| Compound | Case | Functional | Shortest P–O distance among the neighbors of P and of its initial site [Å] | k_stretch(P–O) for the O closest to P among those adjacent to it or to its initial site [eV/Å²] | P–O distance for the 2nd nearest O atom among the neighbors of P and of its initial site [Å] | Spring constant for stretching between phosphorus and the 2nd closest oxygen atom adjacent to it or to its initial position [eV/Å²] |
|---|---|---|---|---|---|---|
| monoclinic HfO2 | point defect P_O, net defect charge -1, phosphorus shifted from the triply coordinated oxygen position on relaxation | r2SCAN meta-GGA | 2.76 | 4.1 | 2.94 | 2.6 |